Relaxed structures from a DFT study of these cases:
- C on O's site with added H near the interface of amorphous SiO2 on amorphous InGaZnO4
- C on O's site near the interface of amorphous SiO2 on amorphous InGaZnO4

They can include metastable forms and reference structures, such as a clean host or a free molecule. Learned potentials proposed many of the starting structures, and made any amorphous part.

A periodic cell (CGa20HIn20O149Si35Zn20, charge +7), relaxed in r2SCAN:
246
Lattice="11 0 0 0 11 0 0 0 26.3236" pbc="T T T"
Si 9.372 10.133 0.136
O 4.709 10.184 0.101
O 7.726 10.005 0.328
O 6.694 1.815 0.382
Zn 0.423 5.704 0.433
O 1.581 7.375 0.497
O 9.935 0.579 0.627
Zn 8.746 2.14 0.558
O 4.571 3.622 0.584
Ga 6.244 0.093 0.743
O 1.995 2.325 0.667
O 1.952 10.229 0.696
In 5.337 5.715 0.815
O 9.497 6.057 0.837
O 10.076 9.035 1.129
O 6.35 7.651 1.233
In 8.491 7.645 1.504
In 0.868 0.775 1.563
Ga 0.919 8.667 1.73
Zn 2.937 3.622 1.852
O 1.078 4.659 2.032
O 9.138 3.181 2.122
Zn 5.125 8.907 2.342
O 6.09 10.63 2.526
O 3.196 8.575 2.614
O 4.469 5.447 2.676
Ga 10.786 3.526 2.802
O 6.001 2.698 3.071
O 0.209 7.51 3.074
O 0.818 10.149 3.085
O 0.545 1.91 3.271
Zn 7.917 2.489 3.4
O 8.279 8.45 3.417
O 3.413 0.451 3.614
O 7.26 5.371 3.63
Zn 0.903 5.847 3.629
Zn 3.793 7.026 3.646
Ga 5.687 4.401 3.663
O 2.957 3.326 3.829
Ga 2.518 9.845 3.806
Zn 7.662 10.226 3.774
O 8.671 0.827 4.121
In 5.367 1.024 4.076
Zn 6.958 7.178 4.235
O 10.565 4.467 4.436
O 5.329 8.116 4.351
In 9.994 8.137 4.643
In 10.712 0.578 4.721
Ga 2.731 1.778 4.804
O 2.473 6.185 4.821
Ga 3.123 4.506 5.249
In 8.617 4.777 5.221
O 6.495 10.763 5.339
O 7.404 3.079 5.405
O 4.968 4.693 5.384
O 2.697 9.02 5.447
O 1.594 0.68 5.669
O 8.361 6.871 5.66
O 10.015 9.863 5.738
Zn 5.022 9.362 5.757
O 4.39 1.905 5.85
O 0.189 7.047 6.031
Ga 2.003 7.485 6.235
In 8.012 1.161 6.295
Zn 0.032 3.61 6.287
O 10.079 1.879 6.352
O 1.973 3.686 6.441
Ga 5.729 3.541 6.673
O 9.673 4.829 7.216
Zn 7.292 6.504 7.158
O 4.343 10.223 7.276
In 2.261 10.548 7.292
Ga 4.78 0.961 7.631
O 6.346 1.971 7.59
O 6.939 4.724 7.598
H 3.594 5.785 7.593
O 3.118 6.645 7.573
Ga 10.301 6.556 7.572
Zn 10.512 9.517 7.557
O 1.448 8.636 7.789
O 4.268 4.063 7.99
O 6.238 7.857 8.084
O 7.929 10.824 8.078
Ga 2.55 3.265 8.201
O 9.218 8.048 8.159
O 3.021 1.451 8.3
Zn 10.554 1.647 8.329
O 0.47 10.96 8.433
Ga 7.759 9.114 8.573
O 8.76 2.252 8.747
Ga 8.117 3.957 8.803
O 0.748 3.263 8.917
O 0.535 6.271 8.938
C 5.717 7.325 9.206
Ga 7.244 1.202 9.342
In 2.268 7.502 9.319
O 5.372 0.647 9.529
O 4.61 7.771 9.633
Zn 5.105 3.782 9.719
Ga 10.955 4.715 9.752
O 6.363 6.407 9.798
O 9.073 5.174 9.889
O 2.951 10.164 10.09
O 6.859 3.351 10.184
Zn 1.004 10.052 10.189
O 7.124 9.072 10.3
O 3.324 3.308 10.358
In 3.15 1.215 10.48
In 5.085 9.85 10.581
Ga 8.139 6.521 10.783
O 10.437 10.779 10.908
O 7.636 0.7 11.138
O 1.61 8.229 11.198
O 0.673 5.054 11.433
O 9.377 7.737 11.404
O 9.744 2.795 11.619
In 8.659 9.883 11.578
Zn 2.184 3.777 11.777
Ga 10.665 1.236 12.023
In 7.699 2.589 12.035
O 4.244 0.379 12.118
O 1.508 1.759 12.056
In 0.25 7.023 12.307
O 7.275 6.326 12.377
O 4.869 8.53 12.369
Zn 10.639 4.046 12.822
Ga 5.588 6.773 12.831
O 5.766 2.641 12.867
In 2.728 8.957 13.028
O 4.311 5.493 13.104
Si 4.998 1.242 13.265
O 9.853 0.056 13.389
O 7.635 9.347 13.43
Zn 8.592 7.63 13.519
O 10.066 5.715 13.622
O 2.096 6.969 13.579
O 2.17 4.211 13.663
O 10.51 8.468 13.7
O 1.364 10.403 13.834
O 5.997 0.195 13.969
Si 2.894 5.626 13.984
Ga 5.77 9.324 13.969
O 8.219 2.121 14.133
O 10.841 2.596 14.126
Si 10.818 9.967 14.201
Zn 7.943 0.188 14.326
In 1.808 1.741 14.263
O 3.933 1.926 14.312
In 4.995 3.74 14.647
O 6.037 7.484 14.551
O 3.965 9.367 14.692
Si 9.484 2.587 15.059
O 6.479 4.956 15.11
Si 9.684 5.575 15.215
O 8.432 6.663 15.345
O 9.171 4.093 15.535
O 3.475 5.555 15.517
Si 6.795 6.434 15.598
O 10.367 10.122 15.752
O 10.942 5.89 16.136
O 1.819 1.879 16.239
O 9.724 1.613 16.309
Si 3.971 9.616 16.331
O 5.42 10.344 16.443
O 7.901 10.838 16.445
Si 9.525 0.072 16.763
O 2.722 10.466 16.83
O 4.368 3.65 16.858
Si 3.431 5.023 17.088
O 6.439 6.88 17.078
O 4.128 8.223 17.095
Si 6.51 0.133 17.324
O 6.168 1.727 17.296
Si 2.333 0.95 17.431
O 1.913 4.774 17.51
Si 0.465 5.536 17.638
Si 4.904 2.51 17.979
Si 5.136 7.297 17.967
O 4.244 5.94 18.125
O 3.69 1.49 18.158
O 0.672 6.985 18.293
O 9.851 10.79 18.285
O 10.416 4.606 18.434
O 1.211 0.861 18.563
O 6.577 10.542 18.805
Si 10.764 0.75 19.258
O 9.915 2.127 19.319
O 5.345 3.268 19.316
O 5.762 8.034 19.257
O 2.669 8.074 19.642
Si 10.22 3.653 19.746
Si 1.199 7.398 19.755
Si 5.915 9.538 19.911
O 3.087 4.056 20.338
O 4.396 9.95 20.28
O 0.205 8.468 20.433
O 0.6 3.552 20.559
Si 4.662 3.933 20.636
O 1.318 6.061 20.646
O 10.989 0.085 20.693
O 9.052 4.258 20.719
O 5.214 5.44 20.883
Si 3.346 8.878 20.885
Si 1.731 4.561 21.048
O 6.761 9.629 21.265
Si 0.588 9.746 21.364
O 2.189 9.721 21.629
O 4.049 7.743 21.837
O 4.909 3.026 21.947
Si 4.949 6.431 22.136
Si 8.766 4.013 22.29
O 7.455 3.131 22.532
O 6.404 6.941 22.602
O 6.113 0.847 22.673
O 1.876 4.538 22.651
Si 6.815 10.394 22.711
O 10.912 9.628 22.806
Si 6.052 2.427 22.917
O 10.101 3.379 22.942
O 8.844 8.037 23.009
O 8.402 10.633 22.994
O 8.507 5.407 23.201
O 4.277 5.524 23.334
Si 7.795 6.893 23.368
Si 9.454 9.493 23.416
Si 2.84 4.949 23.855
O 6.136 9.528 23.881
O 5.677 2.765 24.481
Si 10.523 3.277 24.498
O 0.686 2.173 24.728
O 2.219 6.223 24.679
O 2.905 3.604 24.794
O 7.493 6.938 24.995
O 2.866 8.967 25.008
O 9.722 9.624 25.003
O 2.965 0.803 25.125
O 9.075 2.986 25.238
O 10.853 4.74 25.156
Si 2.189 2.249 25.351
In 8.667 5.108 25.538
In 5.966 8.413 25.499
Si 2.705 7.45 25.606
Si 3.112 10.35 25.856
Si 5.862 3.105 26.043
O 4.275 7.117 26.016
O 6.799 4.459 26.267

A periodic cell (CGa20HIn20O149Si35Zn20, charge +6, net moment 1 μB), relaxed in r2SCAN:
246
Lattice="11 0 0 0 11 0 0 0 26.3236" pbc="T T T"
Si 9.325 10.093 0.112
O 4.761 10.242 0.117
O 7.675 10.057 0.236
O 6.708 1.867 0.446
Zn 0.533 5.669 0.438
O 1.701 7.364 0.472
O 9.916 0.537 0.607
Zn 8.77 2.141 0.561
O 4.6 3.689 0.621
O 2.045 2.302 0.675
O 1.98 10.216 0.672
Ga 6.249 0.145 0.795
O 9.605 5.999 0.842
In 5.445 5.762 0.9
O 10.041 9.018 1.125
O 6.584 7.635 1.318
In 0.854 0.76 1.522
Ga 0.927 8.66 1.569
In 8.706 7.471 1.816
Zn 2.972 3.627 1.872
O 9.211 3.21 2.091
O 1.162 4.686 2.069
Zn 5.457 8.841 2.508
O 3.517 8.599 2.635
O 6.261 10.668 2.588
Ga 10.84 3.578 2.801
O 4.662 5.532 2.785
O 0.223 7.432 2.865
O 0.893 10.03 3.023
O 6.07 2.808 3.142
O 0.602 1.923 3.207
Zn 7.975 2.619 3.397
O 3.492 0.514 3.565
O 8.534 8.515 3.624
Ga 2.682 9.857 3.681
Ga 5.855 4.516 3.802
O 7.463 5.462 3.784
Zn 0.892 5.874 3.762
Zn 3.953 7.076 3.769
O 3.013 3.408 3.86
Zn 7.857 10.305 3.884
In 5.476 1.06 4.075
O 8.722 1.001 4.163
In 10.567 8.629 4.405
O 10.603 4.435 4.473
O 5.567 8.105 4.457
Zn 7.279 7.265 4.566
In 10.735 0.906 4.832
Ga 2.82 1.826 4.756
O 2.548 6.245 4.858
Ga 3.2 4.564 5.308
O 2.465 9.137 5.343
O 6.627 10.862 5.401
O 7.369 3.152 5.527
O 5.042 4.768 5.492
In 8.684 4.776 5.463
O 1.627 0.885 5.696
O 10.087 10.11 5.7
O 4.457 1.905 5.811
O 0.181 7.123 5.788
Zn 5.495 9.3 5.948
O 8.308 6.769 6.158
Ga 1.977 7.584 6.225
In 8.052 1.288 6.403
Zn 0.181 3.72 6.421
O 10.079 2.044 6.479
O 2.088 3.765 6.53
Ga 5.761 3.606 6.814
O 4.341 10.2 7.205
In 2.225 10.609 7.231
O 9.849 4.872 7.269
Ga 10.113 6.736 7.298
Zn 6.788 6.553 7.388
Ga 4.785 0.987 7.503
H 3.518 6.12 7.635
O 3.201 7.04 7.597
O 6.27 8.357 7.635
O 1.296 8.771 7.635
Zn 10.501 9.786 7.562
O 6.328 1.974 7.685
O 6.931 4.753 7.771
O 4.293 4.07 8.068
O 8.027 10.857 8.122
O 9.46 8.267 8.152
O 3.09 1.422 8.26
Ga 2.592 3.259 8.324
Ga 7.857 9.063 8.376
O 0.526 0.15 8.489
Zn 10.53 1.802 8.504
O 0.457 6.418 8.705
O 8.689 2.334 8.821
O 0.75 3.387 8.939
Ga 7.997 4.006 9.092
In 4.96 9.273 9.203
In 1.898 7.755 9.345
O 5.393 0.343 9.431
Ga 7.242 1.133 9.361
Ga 10.874 4.934 9.581
O 2.946 9.905 9.691
Zn 5.01 3.903 9.869
O 8.959 5.405 9.854
O 5.606 6.181 9.884
C 4.585 6.836 9.98
O 7.364 8.569 10.12
Zn 0.885 10.245 10.248
O 3.287 3.095 10.344
O 6.736 3.33 10.325
In 3.496 0.954 10.364
O 3.44 6.574 10.355
Ga 8.135 6.867 10.753
O 10.255 10.941 10.841
O 7.524 0.619 11.132
O 0.559 5.107 11.321
O 1.383 8.54 11.287
In 8.596 9.849 11.533
Zn 1.96 3.63 11.623
O 9.471 7.817 11.579
O 9.531 2.793 11.654
Ga 10.508 1.268 12.117
O 1.327 1.744 12.071
In 7.531 2.477 12.126
O 7.228 6.336 12.246
O 3.849 0.263 12.284
O 4.796 8.342 12.335
In 0.287 7.048 12.416
Zn 10.504 4.067 12.721
O 5.551 2.493 12.806
Ga 5.554 6.675 12.835
In 2.774 9.07 12.923
O 4.332 5.327 13.124
Si 4.794 1.113 13.309
O 2.172 6.939 13.445
O 7.59 9.286 13.379
O 9.777 10.955 13.402
O 2.073 4.171 13.532
O 10.068 5.692 13.646
Zn 8.62 7.632 13.568
Ga 5.707 9.216 13.784
O 5.905 0.091 13.862
Si 2.858 5.545 13.889
O 10.53 8.4 13.905
O 1.321 10.415 13.859
O 10.69 2.552 14.071
In 1.717 1.736 14.216
O 8.074 2.038 14.197
Zn 7.847 0.079 14.333
Si 10.804 9.942 14.258
O 3.866 1.845 14.451
O 6.019 7.413 14.536
In 4.947 3.669 14.614
O 3.953 9.329 14.655
Si 9.375 2.553 15.057
O 6.44 4.884 15.101
Si 9.651 5.532 15.219
O 8.396 6.614 15.345
O 9.089 4.066 15.519
O 3.355 5.483 15.464
Si 6.758 6.369 15.58
O 10.366 10.17 15.806
O 1.691 1.855 16.207
O 10.895 5.83 16.163
O 9.635 1.633 16.347
Si 3.947 9.612 16.273
O 5.357 10.39 16.432
O 7.858 10.808 16.444
Si 9.473 0.085 16.785
O 4.338 3.645 16.845
O 2.676 10.447 16.762
Si 3.38 5.003 17.043
O 6.406 6.816 17.066
O 4.124 8.236 17.07
Si 6.465 0.128 17.311
O 6.144 1.726 17.296
Si 2.271 0.923 17.363
O 1.881 4.727 17.53
Si 0.439 5.491 17.653
Si 4.854 2.489 17.948
Si 5.105 7.281 17.931
O 3.629 1.477 18.089
O 4.178 5.943 18.075
O 0.649 6.942 18.309
O 9.776 10.788 18.314
O 1.179 0.797 18.53
O 10.397 4.572 18.47
O 6.544 10.529 18.792
O 5.737 8.014 19.232
Si 10.751 0.709 19.258
O 5.298 3.202 19.31
O 9.924 2.096 19.362
O 2.658 8.048 19.635
Si 10.22 3.621 19.777
Si 1.194 7.363 19.759
Si 5.897 9.517 19.891
O 4.381 9.924 20.283
O 3.083 4 20.396
O 0.201 8.428 20.452
O 0.594 3.54 20.605
Si 4.665 3.879 20.641
O 0.008 0.045 20.691
O 9.043 4.214 20.746
O 1.336 6.039 20.665
O 5.224 5.39 20.841
Si 3.349 8.834 20.88
Si 1.734 4.542 21.084
O 6.745 9.628 21.248
Si 0.599 9.709 21.371
O 2.197 9.662 21.648
O 4.07 7.692 21.811
O 4.955 2.988 21.96
Si 4.987 6.388 22.093
Si 8.786 3.967 22.317
O 6.457 6.883 22.521
O 7.494 3.064 22.585
O 1.889 4.548 22.691
Si 6.809 10.346 22.717
O 6.108 0.804 22.764
O 10.924 9.617 22.818
Si 6.073 2.394 22.962
O 10.137 3.352 22.958
O 8.874 7.995 22.963
O 8.402 10.59 22.987
O 8.536 5.368 23.208
O 4.342 5.469 23.298
Si 7.817 6.859 23.334
Si 9.458 9.451 23.4
Si 2.913 4.922 23.857
O 6.162 9.413 23.853
O 5.705 2.776 24.523
Si 10.574 3.285 24.51
O 2.371 6.203 24.717
O 0.723 2.165 24.752
O 2.965 3.571 24.79
O 7.535 6.912 24.959
O 2.966 8.964 25.012
O 9.701 9.551 24.997
O 3 0.791 25.115
O 10.93 4.75 25.143
O 9.13 3.013 25.264
Si 2.234 2.234 25.358
In 8.718 5.133 25.536
Si 2.863 7.447 25.616
In 6.175 8.466 25.599
Si 3.186 10.349 25.855
Si 5.886 3.151 26.08
O 4.428 7.164 26.066
O 6.851 4.483 26.297

A periodic cell (CGa20HIn20O149Si35Zn20, charge +7), relaxed in r2SCAN:
246
Lattice="11 0 0 0 11 0 0 0 26.3236" pbc="T T T"
Si 9.346 10.081 0.105
O 4.792 10.237 0.12
O 7.699 10.053 0.248
Zn 0.574 5.66 0.394
O 6.746 1.874 0.465
Zn 8.821 2.121 0.504
O 1.743 7.346 0.475
O 9.95 0.52 0.605
O 4.639 3.688 0.635
O 2.065 2.284 0.659
O 2.012 10.191 0.665
Ga 6.276 0.147 0.784
O 9.65 5.994 0.827
In 5.499 5.752 0.936
O 10.076 9.009 1.11
O 6.637 7.63 1.322
In 0.891 0.74 1.506
Ga 0.946 8.643 1.538
Zn 3.014 3.617 1.831
In 8.752 7.462 1.81
O 9.324 3.212 2.02
O 1.233 4.692 2.035
Zn 5.538 8.85 2.498
O 3.604 8.577 2.614
O 6.303 10.699 2.592
Ga 10.933 3.577 2.776
O 4.78 5.537 2.848
O 0.242 7.417 2.85
O 0.939 10.001 3.011
O 0.675 1.912 3.203
O 6.154 2.853 3.206
Zn 8.036 2.644 3.25
O 3.506 0.524 3.472
O 8.584 8.583 3.596
Ga 2.746 9.844 3.613
Zn 0.995 5.882 3.705
O 3.031 3.431 3.838
O 7.566 5.516 3.794
Zn 4.047 7.085 3.781
Ga 5.967 4.551 3.901
Zn 7.909 10.378 3.886
In 5.486 1.089 4.053
O 8.742 1.107 4.177
In 10.607 8.653 4.37
O 10.714 4.427 4.464
O 5.651 8.135 4.46
Zn 7.37 7.323 4.557
Ga 2.801 1.813 4.653
In 10.736 0.962 4.831
O 2.616 6.253 4.851
Ga 3.245 4.549 5.3
O 2.604 9.162 5.311
In 8.835 4.84 5.425
O 6.689 10.958 5.396
O 5.072 4.796 5.564
O 1.627 0.921 5.675
O 4.404 1.871 5.745
O 7.414 3.344 5.653
O 10.114 10.143 5.668
O 0.255 7.182 5.779
Zn 5.587 9.377 5.901
O 8.46 6.834 6.134
Ga 2.054 7.612 6.176
In 8.058 1.422 6.417
O 10.128 2.067 6.524
Zn 0.245 3.733 6.473
O 2.15 3.824 6.582
Ga 5.856 3.776 6.942
In 2.324 10.628 7.116
O 4.444 10.258 7.18
O 9.947 4.948 7.309
Ga 10.216 6.815 7.304
Ga 4.816 1.072 7.438
Zn 6.977 6.658 7.361
O 6.457 8.476 7.55
Zn 10.612 9.864 7.49
H 3.474 6.104 7.609
O 3.199 7.037 7.616
O 1.368 8.847 7.561
O 6.333 2.08 7.669
O 6.916 4.923 7.982
O 3.092 1.383 8.23
O 4.327 4.06 8.224
O 9.59 8.358 8.198
O 8.031 10.978 8.156
Ga 2.61 3.24 8.352
Ga 8.007 9.181 8.367
Zn 10.557 1.804 8.548
O 0.609 0.145 8.6
O 8.733 2.413 8.839
O 0.531 6.511 8.753
O 0.775 3.412 8.954
In 5.247 9.391 9.114
Ga 8.031 4.066 9.187
In 1.968 7.896 9.301
O 5.404 0.477 9.417
Ga 7.259 1.253 9.426
O 5.292 6.829 9.398
Ga 10.903 4.99 9.545
O 3.289 9.565 9.738
O 9.001 5.47 9.903
C 4.361 6.377 9.915
Zn 4.984 3.533 9.99
O 7.333 8.647 10.079
In 3.436 0.766 10.292
O 6.766 3.201 10.312
Zn 0.573 10.174 10.293
O 3.218 2.92 10.385
O 3.386 6.017 10.444
Ga 8.024 6.839 10.807
O 10.021 10.997 10.839
O 7.408 0.637 11.201
O 1.275 8.602 11.245
O 0.524 5.108 11.316
Zn 1.876 3.556 11.609
O 6.662 5.994 11.626
In 8.431 9.87 11.608
O 9.436 2.82 11.716
O 9.23 7.776 11.811
O 1.195 1.728 12.097
Ga 10.388 1.276 12.16
In 7.461 2.478 12.221
O 3.73 0.227 12.266
O 4.706 8.324 12.326
In 0.198 7.029 12.391
O 5.449 2.483 12.768
Zn 10.501 4.055 12.75
Ga 5.409 6.62 12.751
In 2.717 9.094 12.925
O 4.213 5.272 13.16
Si 4.69 1.098 13.27
O 2.099 6.927 13.384
O 9.734 10.941 13.434
O 1.932 4.159 13.536
O 7.521 9.316 13.489
O 10.046 5.676 13.67
O 5.798 0.069 13.816
Ga 5.62 9.175 13.789
Si 2.739 5.524 13.9
Zn 8.737 7.885 13.89
O 10.611 8.433 13.943
O 1.312 10.465 13.888
O 10.599 2.533 14.111
In 1.636 1.77 14.237
O 7.986 2.031 14.276
Si 10.807 9.995 14.299
Zn 7.712 0.105 14.42
O 3.781 1.834 14.422
O 6.056 7.321 14.383
In 4.865 3.652 14.617
O 3.906 9.259 14.675
O 6.42 4.825 15.046
Si 9.306 2.546 15.117
Si 9.634 5.508 15.239
O 8.369 6.596 15.355
O 3.239 5.486 15.473
Si 6.716 6.315 15.517
O 9.035 4.065 15.563
O 10.336 10.177 15.839
O 1.642 1.891 16.227
O 10.874 5.822 16.178
Si 3.9 9.607 16.287
O 9.577 1.629 16.402
O 5.332 10.362 16.416
O 7.821 10.789 16.469
O 2.641 10.477 16.73
Si 9.433 0.078 16.831
O 4.295 3.645 16.826
O 6.312 6.828 16.963
Si 3.324 4.998 17.051
O 4.051 8.248 17.11
Si 6.415 0.116 17.323
O 6.09 1.711 17.275
Si 2.226 0.938 17.366
O 1.843 4.707 17.57
Si 0.403 5.477 17.679
Si 4.814 2.489 17.942
Si 5.061 7.277 17.915
O 3.584 1.486 18.091
O 4.149 5.932 18.064
O 0.609 6.927 18.333
O 9.733 10.766 18.354
O 1.135 0.773 18.523
O 10.353 4.549 18.466
O 6.507 10.527 18.799
O 5.747 7.994 19.196
Si 10.724 0.693 19.285
O 5.276 3.203 19.293
O 9.898 2.079 19.383
O 2.638 8.013 19.648
Si 10.204 3.605 19.783
Si 1.167 7.346 19.782
Si 5.883 9.488 19.889
O 4.365 9.886 20.268
O 3.082 4.008 20.411
O 0.187 8.426 20.466
O 0.594 3.527 20.586
Si 4.665 3.873 20.642
O 0.011 0.041 20.715
O 9.033 4.212 20.746
O 1.302 6.025 20.691
O 5.24 5.379 20.831
Si 3.338 8.804 20.885
Si 1.723 4.529 21.095
O 6.731 9.602 21.245
Si 0.602 9.7 21.387
O 2.199 9.642 21.658
O 4.077 7.67 21.81
O 4.968 2.976 21.953
Si 4.999 6.37 22.088
Si 8.791 3.954 22.317
O 6.464 6.867 22.526
O 7.506 3.044 22.59
O 1.884 4.524 22.703
Si 6.811 10.33 22.71
O 6.109 0.789 22.76
O 10.934 9.609 22.836
O 10.157 3.343 22.931
O 8.884 7.981 22.946
Si 6.083 2.378 22.959
O 8.406 10.574 22.965
O 8.547 5.353 23.21
O 4.351 5.442 23.284
Si 7.83 6.846 23.328
Si 9.459 9.437 23.389
Si 2.929 4.897 23.854
O 6.174 9.404 23.857
O 5.727 2.759 24.529
Si 10.601 3.275 24.479
O 0.743 2.149 24.733
O 2.406 6.173 24.735
O 2.995 3.544 24.785
O 7.562 6.904 24.956
O 3.015 8.935 25.014
O 9.691 9.533 24.989
O 3.018 0.765 25.104
O 10.957 4.736 25.12
O 9.149 3.009 25.224
Si 2.253 2.209 25.338
In 8.751 5.129 25.523
Si 2.911 7.421 25.622
In 6.203 8.448 25.596
Si 3.22 10.327 25.847
Si 5.92 3.15 26.079
O 4.472 7.136 26.082
O 6.887 4.477 26.302

A periodic cell (CGa20HIn20O149Si35Zn20, charge +5), relaxed in r2SCAN:
246
Lattice="11 0 0 0 11 0 0 0 26.3236" pbc="T T T"
Si 9.305 10.085 0.111
O 4.763 10.26 0.103
O 7.656 10.071 0.212
O 6.703 1.868 0.438
Zn 0.545 5.664 0.457
O 1.708 7.377 0.475
O 9.902 0.532 0.589
Zn 8.759 2.14 0.577
O 4.598 3.701 0.612
O 1.975 10.229 0.629
O 2.065 2.296 0.668
Ga 6.239 0.152 0.812
In 5.469 5.775 0.916
O 9.621 6.002 0.855
O 10.011 9.009 1.121
O 6.636 7.625 1.34
In 0.843 0.767 1.504
Ga 0.89 8.669 1.545
Zn 2.977 3.619 1.882
In 8.773 7.429 1.94
O 9.202 3.219 2.092
O 1.159 4.681 2.079
Zn 5.526 8.817 2.559
O 6.294 10.662 2.594
O 3.578 8.602 2.656
Ga 10.827 3.581 2.818
O 4.68 5.527 2.787
O 0.193 7.442 2.86
O 0.9 10.056 2.943
O 6.081 2.812 3.109
O 0.598 1.926 3.195
Zn 7.995 2.625 3.436
O 3.524 0.48 3.605
O 8.601 8.493 3.717
Ga 2.679 9.844 3.655
O 3.023 3.37 3.85
Ga 5.888 4.518 3.799
O 7.491 5.471 3.844
Zn 0.857 5.881 3.775
Zn 3.965 7.064 3.783
Zn 7.918 10.278 3.91
O 8.754 0.982 4.133
In 5.515 1.065 4.069
O 10.57 4.442 4.481
O 5.597 8.078 4.478
In 10.736 8.675 4.47
Zn 7.332 7.27 4.681
In 10.751 0.918 4.84
Ga 2.849 1.806 4.784
O 2.538 6.222 4.828
O 2.075 9.048 5.189
Ga 3.207 4.552 5.279
O 6.652 10.859 5.396
O 7.374 3.077 5.475
O 5.047 4.739 5.468
In 8.63 4.739 5.583
O 1.647 0.848 5.698
O 10.072 10.134 5.721
O 4.492 1.902 5.809
O 0.152 7.069 5.824
Zn 5.563 9.296 5.963
O 8.287 6.726 6.283
Ga 1.936 7.535 6.253
In 8.075 1.25 6.413
Zn 0.201 3.752 6.369
O 10.077 2.081 6.452
O 2.1 3.732 6.497
Ga 5.726 3.548 6.795
O 4.266 10.162 7.138
O 9.889 4.838 7.323
Ga 10.068 6.727 7.326
In 2.179 10.654 7.332
Ga 4.793 0.927 7.487
Zn 6.699 6.523 7.535
O 3.171 6.948 7.536
H 3.509 6.035 7.565
O 6.319 8.395 7.584
Zn 10.494 9.779 7.579
O 6.333 1.923 7.664
O 6.993 4.673 7.659
O 1.352 8.759 7.688
O 4.295 4.089 8.01
O 8.052 10.845 8.139
O 3.123 1.452 8.24
O 9.485 8.276 8.187
Ga 2.62 3.276 8.313
Ga 7.861 9.047 8.386
O 0.455 0.182 8.479
Zn 10.531 1.856 8.465
O 0.434 6.417 8.727
O 8.691 2.321 8.82
O 0.786 3.382 8.953
Ga 7.966 3.98 9.081
In 4.867 9.216 9.187
Ga 7.222 1.125 9.348
O 5.389 0.265 9.384
In 1.926 7.664 9.384
Ga 10.844 4.91 9.55
O 5.58 6.253 9.492
C 4.63 7.049 9.736
O 2.845 10.07 9.717
Zn 4.996 4.181 9.854
O 8.941 5.373 9.854
O 7.441 8.523 10.139
O 6.663 3.271 10.246
Zn 0.929 10.267 10.242
O 3.329 3.15 10.331
O 3.567 6.587 10.275
In 3.558 1.016 10.356
Ga 8.076 6.793 10.81
O 10.28 10.845 10.902
O 7.521 0.616 11.128
O 0.537 5.097 11.303
O 1.379 8.489 11.298
In 8.564 9.812 11.498
Zn 1.955 3.651 11.572
O 9.525 2.77 11.653
O 9.342 7.71 11.794
O 6.912 5.99 11.929
Ga 10.499 1.242 12.102
O 1.292 1.793 12.076
In 7.511 2.516 12.069
O 3.852 0.305 12.284
O 4.769 8.382 12.331
In 0.274 7.022 12.415
Zn 10.516 4.046 12.709
Ga 5.464 6.671 12.714
O 5.564 2.5 12.819
In 2.753 9.074 12.916
O 4.292 5.314 13.172
Si 4.789 1.131 13.322
O 7.592 9.337 13.398
O 9.802 0.003 13.459
O 2.035 4.16 13.537
O 2.148 6.928 13.466
O 10.112 5.662 13.674
Zn 8.772 7.861 13.788
Ga 5.694 9.214 13.774
O 5.878 0.093 13.895
Si 2.817 5.532 13.916
O 10.646 8.459 13.946
O 1.369 10.489 13.873
O 10.675 2.603 14.114
In 1.716 1.844 14.205
O 8.055 2.085 14.184
Zn 7.832 0.141 14.3
Si 10.864 10.018 14.289
O 6.072 7.38 14.408
O 3.87 1.881 14.462
In 4.973 3.694 14.588
O 3.945 9.299 14.664
Si 9.348 2.58 15.067
O 6.445 4.882 15.178
Si 9.663 5.519 15.227
O 8.418 6.632 15.33
O 3.305 5.489 15.491
Si 6.762 6.393 15.528
O 9.055 4.083 15.566
O 10.399 10.201 15.839
O 1.685 1.895 16.207
O 10.899 5.82 16.185
Si 3.922 9.614 16.272
O 9.594 1.65 16.357
O 7.851 10.799 16.44
O 5.345 10.364 16.453
O 2.659 10.471 16.739
Si 9.461 0.101 16.789
O 4.329 3.643 16.848
O 6.394 6.94 16.982
Si 3.385 5.005 17.056
O 4.06 8.249 17.099
Si 6.46 0.121 17.306
Si 2.257 0.943 17.348
O 6.131 1.716 17.285
O 1.896 4.75 17.59
Si 0.442 5.494 17.675
Si 4.844 2.485 17.939
Si 5.103 7.311 17.902
O 3.616 1.478 18.09
O 4.231 5.941 18.058
O 0.623 6.954 18.323
O 9.752 10.802 18.323
O 1.162 0.803 18.514
O 10.403 4.571 18.492
O 6.547 10.542 18.797
O 5.743 8.023 19.212
Si 10.745 0.71 19.258
O 5.295 3.189 19.306
O 9.923 2.097 19.383
O 2.648 8.045 19.639
Si 10.226 3.62 19.796
Si 1.185 7.363 19.768
Si 5.897 9.521 19.885
O 4.377 9.92 20.276
O 3.088 3.994 20.411
O 0.197 8.423 20.474
O 0.601 3.534 20.623
Si 4.673 3.867 20.64
O 0.021 0.041 20.687
O 1.335 6.032 20.66
O 9.05 4.215 20.762
O 5.233 5.378 20.836
Si 3.351 8.828 20.878
Si 1.74 4.541 21.094
O 6.736 9.628 21.248
Si 0.604 9.71 21.381
O 2.203 9.655 21.655
O 4.08 7.684 21.799
O 4.969 2.974 21.956
Si 5 6.381 22.086
Si 8.791 3.961 22.334
O 6.472 6.874 22.503
O 7.504 3.046 22.588
O 1.893 4.569 22.699
Si 6.809 10.333 22.725
O 6.108 0.792 22.787
O 10.927 9.626 22.826
Si 6.08 2.385 22.97
O 10.143 3.349 22.972
O 8.885 7.985 22.955
O 8.405 10.581 22.975
O 8.537 5.362 23.216
O 4.353 5.466 23.292
Si 7.821 6.855 23.335
Si 9.458 9.444 23.4
Si 2.926 4.928 23.864
O 6.182 9.381 23.854
O 5.709 2.788 24.522
Si 10.58 3.294 24.527
O 2.399 6.205 24.734
O 0.728 2.171 24.759
O 2.975 3.568 24.779
O 7.538 6.909 24.955
O 2.985 8.962 24.999
O 9.687 9.537 24.996
O 3.011 0.796 25.084
O 10.942 4.761 25.147
O 9.139 3.025 25.283
Si 2.246 2.233 25.352
In 8.724 5.146 25.56
Si 2.884 7.456 25.629
In 6.209 8.477 25.633
Si 3.192 10.356 25.836
Si 5.886 3.158 26.084
O 4.448 7.179 26.084
O 6.856 4.486 26.299
